When the initial uptake of (2,4-dimethylpentadienyl)(ethylcyclopentadienyl)ruthenium after the inhibitor butanethiol (100 Pa; a full layer wherever it stays) on bare TiN(100) vs. a-SiO₂, σ(OH) = 4.1 nm⁻² (p_precursor = 10 Pa) is calculated with transition-state theory on optB88-vdW//r²SCAN+rVV10 (no better than guessing on published processes) (remark: r2SCAN+rVV10 missed its lab check on sticking probabilities; first steps on ideal surfaces, not a film's selectivity; one patch of a glass that a learned potential made; the limits are for a further step that takes 1 s or no time; the slab has a lower form; this approach missed its lab check on selectivity; uptake on SiO2 is rough; uptake on TiN(100) is rough), the lower bound on log₁₀(r_TiN(100)/r_SiO₂) at 150 °C is -90.4 and the upper limit of the common logarithm of the ratio of the uptake rate on the (100) surface of TiN to that on SiO₂ at 150 °C is -86.2.